{"compound": "Zn₄MgTeO₈", "space_group": "P4₃2₁2, No. 96", "method": "HSE06 hybrid DFT", "formation energy [eV/atom]": -1.6}
{"compound": "Ba₃SrO₈(001) surface", "space_group": "C2/m, No. 12", "method": "r2SCAN+rVV10", "remark": "the crystal distorts in a learned potential", "electron affinity at the semilocal level [eV]": 1.99, "E_vac − E_VBM (semilocal DFT) [eV]": 4.75}
{"compound": "Zn₅Te₄S", "space_group": "Imm2, No. 44", "method": "HSE06 hybrid DFT", "calculated minimum direct band gap [eV]": 2.00, "calculated SOC-corrected band gap [eV]": 1.80}
{"compound": "InPtZn₃₇CuTe₄₀", "space_group": "Pm, No. 6", "method": "r2SCAN+rVV10", "largest atomic magnetic moment [Bohr magnetons]": 0.56, "Js [T]": 0.00, "energy by which FM order is favored over the best competing order [meV per magnetic atom]": -33.4}
{"compound": "In4AsP3", "space_group": "I-42m", "system": "interstitial H", "method": "r2SCAN, against HSE06's band edges", "ΔE_form(H_i, q = +1) at the VBM [eV]": 0.85}
{"compound": "lutetium hafnium vanadium oxide (Lu₃HfV₄O₁₂)", "space_group": "P2₁/m, No. 11", "method": "r2SCAN meta-GGA", "net magnetic moment μ [μ_B/atom]": 0.5}
{"compound": "V₂Cr₂Tl₃KF₁₂(001) surface", "space_group": "P-4m2, No. 115", "method": "r2SCAN meta-GGA", "ionization potential [eV]": 3.0}
{"compound": "TiHf₂Sr₈Ge₅O₂₄", "space_group": "I4₁/amd, No. 141", "method": "r2SCAN meta-GGA", "net magnetic moment μ [μ_B/atom]": 0.0}
{"compound": "magnesium iron rhodium boride (Mg₆FeRh₃B₂₀)", "space_group": "Pm, No. 6", "system": "(411) face", "method": "r2SCAN meta-GGA", "surface energy σ [J/m^2]": 1.6}
{"compound": "Na2La2AlNb2O10", "space_group": "I4/mmm", "method": "r2SCAN meta-GGA", "density [g/cm^3]": 5.37, "atomization energy per atom [eV/atom]": 6.31, "DOS at EF [per eV per atom]": 0.066}
{"compound": "osmium tungsten nitride (OsW₂₃N₄₈)", "space_group": "C222, No. 21", "method": "r2SCANh", "density [g/cm^3]": 5.72, "formation energy with respect to competing phases [meV per atom]": 233}
{"compound": "defect chalcopyrite CdAl2S4", "space_group": "I-4", "measured": "band gap 4.2 eV (tetragonal, approximate)", "method": "HSEsol", "calculated energy band gap [eV]": 4.0}
{"compound": "manganese iron phosphide (Mn₄₀Fe₁₅P)", "space_group": "P1, No. 1", "method": "r2SCAN meta-GGA", "atomic volume [Å³/atom]": 13}
{"compound": "Sr3PbSe4", "space_group": "I4/mmm", "method": "r2SCAN meta-GGA", "high-frequency dielectric constant ε∞ (r2SCAN)": 6.78}
{"compound": "silver cadmium aluminum oxide (AgCd₂AlO₄)", "space_group": "I-4, No. 82", "method": "HSE06 hybrid DFT", "calculated energy band gap [eV]": 1.4}
{"compound": "zinc beryllium telluride (ZnBe₃Te₄)", "space_group": "P6₃mc, No. 186", "system": "Hᵢ", "method": "the study of a defect (r2SCAN+rVV10, against HSE06's band edges)", "ΔHf of the defect at EF = E_VBM + Eg/2 in its most favorable growth limit [eV]": 1.61}
{"compound": "potassium tin sulfide (K₂SnS₃)", "space_group": "Pnma, No. 62", "method": "r2SCAN meta-GGA", "density [g/cm^3]": 2.81, "formation energy with respect to competing phases [meV per atom]": 34, "atomization energy per atom [eV/atom]": 3.35}
{"compound": "potassium beryllium titanium oxide (K₂BeTiO₄)", "space_group": "I-4, No. 82", "method": "r2SCAN+rVV10", "calculated minimum direct band gap [eV]": 5.04}
{"compound": "Hg2BeF4", "space_group": "P2/c", "method": "HSE06 hybrid DFT", "calculated energy band gap [eV]": 2.9}
{"compound": "thallium indium zirconium oxide (Tl₃InZr₂O₁₀)", "space_group": "P2₁/m, No. 11", "method": "HSE06 hybrid DFT", "calculated minimum direct band gap [eV]": 1.88, "calculated SOC-corrected band gap [eV]": 1.88}
{"compound": "ErSiBO₅", "space_group": "P2₁/c, No. 14", "method": "r2SCAN meta-GGA", "atomic volume [Å³/atom]": 10}
{"compound": "gallium titanium oxide (Ga₄Ti₇O₁₆)", "space_group": "P6₃/mmc, No. 194", "method": "r2SCAN meta-GGA", "remark": "the magnetic order is undecided", "net magnetic moment μ [μ_B/atom]": 0.0}
{"compound": "TiTa6Fe6", "space_group": "R-3m", "method": "r2SCAN meta-GGA", "net magnetic moment μ [μ_B/atom]": 0.0}
{"compound": "Y-Ni-In compound YNi₄In", "space_group": "F-43m, No. 216", "system": "(100) face", "method": "RPBE", "ΔE_N (RPBE) [eV]": -0.12}